Calculated properties

HSE06 hybrid DFT gives F at an interstitial site neighboring Ga replacing Zr (Fᵢ–Ga_Zr) in monoclinic zirconium dioxide in P2₁/c, #14 (charge -1, spin 1/2, about C1 symmetry, nucleus: Zr with 8 O at 2.05 to 2.36 Å, 2.22 Å from the atom with the most spin) (remark: this charge is never the stable one; the isotropic part lacks core polarization) an axial ⁹¹Zr hyperfine coupling b (A∥ = a + 2b) of 0.41 MHz.